First-principles data

## SnTaHf (I4/mmm, no. 139)
r²SCAN results
smallest tantalum–tantalum separation d_min: 2.87 Å
minimum Hf–Sn interatomic distance: 2.90 Å

## Sr3OS2 (C2/c, no. 15)
r²SCAN results
avg. Bader vol. (Sr): 18.8 Å³
avg. Bader vol. (O): 21.7 Å³
avg. Bader vol. (S): 34.0 Å³

## MnFeCrSe4 (P4122)
r²SCAN results
minimum Mn–Se interatomic distance: 2.46 Å
minimum Cr–Se interatomic distance: 2.55 Å
minimum Fe–Se interatomic distance: 2.57 Å

## IrCd2CaO6 (P21/c, no. 14)
r²SCAN results
magnitude of the Ir spin magnetic moment with spin-orbit coupling: 1.01 Bohr magnetons
magnitude of the O spin magnetic moment with spin-orbit coupling: 0.13 Bohr magnetons

## AuCa3N (Pnma, no. 62)
r²SCAN results
Im ε_inter at ħω = 0.5 eV: 70
Im ε_inter at ħω = 0.75 eV: 18
Im ε_inter at ħω = 1 eV: 7.1
Im ε_inter at ħω = 1.25 eV: 4.2
Im ε_inter at ħω = 1.5 eV: 3.6
Im ε_inter at ħω = 2 eV: 2.2

## Fe2Ta3 (P4/mmm, no. 123)
r²SCAN results
real part of the dielectric function at 633 nm: 1.5
imaginary dielectric function ε2(633 nm): 22

## ZrUNaSe4 (Imma, no. 74)
r2SCAN+rVV10 results
avg. Bader vol. (Na): 10.3 Å³
avg. Bader vol. (U): 22.3 Å³
avg. Bader vol. (Zr): 14.0 Å³
avg. Bader vol. (Se): 37.9 Å³

## RhPdTe (P21/m, no. 11)
r²SCAN results
minimum Rh–Te interatomic distance: 2.59 Å
minimum Pd–Te interatomic distance: 2.66 Å

## MoNb9O25 (C2, no. 5)
HSE results
smallest eigenvalue of the electron effective-mass tensor: 0.44 m0
me* (heaviest direction): 1.4 m0
electron density-of-states effective mass: 0.58 m0
300 K effective density of conduction-band states NC: 1.1e+19 cm⁻³
hole effective mass: 13 m0
smallest principal hole effective mass: 6.0 m0

## C10H10Cu3N4O12 (P21/c, no. 14)
HSE results
magnitude of the largest Cu magnetic moment within atomic spheres: 0.77 Bohr magnetons

## Ir3Rh3La2B4 (P2/m, no. 10)
r²SCAN results
mean Bader charge on lanthanum atoms: 1.54 e
mean Bader charge on rhodium atoms: -0.35 e
mean Bader charge on iridium atoms: -0.59 e
mean Bader charge on boron atoms: -0.06 e

## RhBaKF6 (F-43m, no. 216)
r2SCAN+SOC results
spin-orbit-induced spin splitting in the valence band: 0.00 meV
spin splitting of the conduction band: 0.00 meV